- the gas-phase dissociative electron attachment e⁻ + Ni(OH) → Ni⁻ + OH: CCSD(T)//ωB97X-D3(BJ) (remark: not checked against measurements; spin-contaminated) thermochemical threshold energy at 0 K 2.27 eV
- the gas-phase ion-pair formation e⁻ + AlOF → AlF⁺ + O⁻ + e⁻: ωB97M-V//ωB97X-D3(BJ) (remark: not checked against measurements) thermochemical threshold energy at 0 K 12.26 eV
- the gas-phase dissociative ionization e⁻ + SiH2(NHtBu) → SiH(NHtBu) + H⁺ + 2 e⁻: ωB97M-V//ωB97X-D3(BJ) (remark: not checked against measurements) thermochemical threshold energy at 0 K 15.47 eV
- electron-impact polar dissociation of In(SiH3) gas to SiH3⁻ + In⁺: PBE0-D3(BJ)//ωB97X-D3(BJ) (remark: not checked against measurements) thermochemical threshold energy at 0 K 6.53 eV